Simulation summary

Within PBE0-D3(BJ)//ωB97X-D3(BJ), the gas-phase dissociative electron attachment e⁻ + SiCl3(SH) → SiCl3⁻ + SH (remark: not checked against measurements) is found to have a 0 K thermochemical limit for the reaction of 0.92 eV.
the gas-phase dissociative ionization e⁻ + AsH2Cl → AsHCl + H⁺ + 2 e⁻ was studied in CCSD(T)//ωB97X-D3(BJ) (remark: not checked against measurements), where its 0 K thermochemical limit for the reaction equals 16.55 eV.
Within PBE0-D3(BJ)//ωB97X-D3(BJ), the gas-phase EI fragmentation pathway VBr₄ + e⁻ → VBr₃ + Br⁺ + 2e⁻ (remark: not checked against measurements) is found to have a 0 K thermochemical limit for the reaction of 14.18 eV.
the gas-phase dissociative ionization e⁻ + HfCl2(NEt2) → HfCl(NEt2)⁺ (rearranged) + Cl + 2 e⁻ was studied in B2GP-PLYP-D3(BJ)//ωB97X-D3(BJ) (remark: not checked against measurements), where its 0 K thermochemical limit for the reaction equals 11.26 eV.